First-principles data

KAcSiS4 [P21/m] was studied in r2SCAN+rVV10, where its number of 3p electrons per potassium atom in filled states equals 6.0, its VBM-referenced center of mass of the occupied K 3p partial DOS equals -12.76 eV, its number of 6d electrons per actinium atom in filled states equals 1.7, its number of 5f electrons per actinium atom in filled states equals 0.5, its VBM-referenced center of mass of the occupied Ac 5f partial DOS equals -2.83 eV and its number of 3p electrons per silicon atom in filled states equals 2.2.